r2SCAN+rVV10 run on amorphous SiO2 with 4.1 OH per nm², C atom (in C2H5; bonded to 2 H and C, and to Si of the surface) of reacted AlEt3 (split into C4H10Al (on O) and C2H5 (on Si)), coverage 0.69 per nm² (remark: one small patch, and a learned potential made the glass; the surface is metastable, as it has a lower form; other products may be lower) finished: shortest bond length C-H = 1.09 Å, longest bond length C-H = 1.11 Å, bond length C-C = 1.52 Å, bond length C-Si (to the surface) = 1.85 Å, height above the adsorbate-free surface's top heavy atom = -1.9 Å
optB88-vdW on rev-vdW-DF2 geometries run on bare (100) surface of TiN, ordered monolayer of the carboxylic acid C9H18O2 (R-COOH → RCOO* + ½ H2, R = octyl) (remark: not checked against measurements; a small difference, which magnifies errors) finished: reaction energy per added molecule (on going from 3.20 to 3.74 per nm², negative if favourable) = -4.2 eV, reaction energy per added molecule (on going from 3.74 to 4.48 per nm², negative if favourable) = -3.5 eV
optB88-vdW//rev-vdW-DF2 run on CH2CHCH2O(ads) → CH2CHCH2(ads) + O(ads) on the Co(0001) surface (remark: not checked against measurements) finished: reaction energy (each species adsorbed separately) = -0.74 eV
r2SCAN run on wurtzite GaN with Mg on 25% of the cation sites and Zr on 25% of the cation sites, stress-free, one quasi-random Ga24Mg12Zr12N48 cell, uniform polarization reversal through the layered hexagonal structure (remark: not checked against measurements) finished: switching barrier = 129.8 meV per formula unit, energy of the reversed state relative to the start, with the dopants left in place = 0.1 meV per formula unit, spontaneous polarization (half the charge switched along c) = 106.8 μC/cm²